Simulation summary

Crystal & Symmetry & Functional & Electron band mass [m_0] \\
\hline
rhombohedral Pt$_{3}$Hg$_{2}$O$_{8}$ & R$\bar{3}$m & r²SCAN & 0.41 \\
monoclinic CePbRb$_{2}$O$_{4}$ & P2/m & r²SCAN & 17.00 \\
pyrochlore gadolinium ruthenate & - & r²SCAN & 1.30 \\
monoclinic TiLaSi$_{2}$O$_{7}$ & C2 & r²SCAN+U & 15.00 \\
rhombohedral BiAc$_{3}$K$_{4}$O$_{8}$ & R$\bar{3}$m & r²SCAN & 4.20 \\
BaSrYSbO6 & P222 & r²SCAN & 0.44 \\
monoclinic C$_{8}$H$_{18}$N$_{2}$O$_{9}$ & P2/c & r²SCAN+rVV10 & 4.90 \\
trigonal LaCu$_{2}$CmO$_{4}$ & P$\bar{3}$m1 & r²SCAN & 1.20 \\